Calculated properties

| Formula | Symmetry | Case | Theory | Remark | Result | observed |
|---|---|---|---|---|---|---|
| IrCo2NiSi4 | Pm | - | DFT-LDA | - | DOS near E$_{F}$ (about ±0.2 eV) 0.403 states/eV per atom | - |
| TiSi$_{4}$C$_{5}$ | R3m, no. 160 | - | GGA-PBE | doubtful: it includes the strain energy of another functional's geometry | ΔE$_{f}$ -0.18 eV/atom | - |
| Ge$_{3}$Si$_{3}$N$_{8}$ | C2, no. 5 | +1.2% uniaxial strain along [001] | PBE+D3(BJ) | - | computed band-gap energy 3.19 eV | - |
| beta-tridymite SiO2 | P63/mmc | at 6 GPa | r²SCAN | - | m$_{e}$* 0.62 m_0 | SiO2 (amorphous): electron mass = 0.5 m_e (film, tunnelling effective mass, thermally grown thin oxide, Fowler-Nordheim tunnelling) |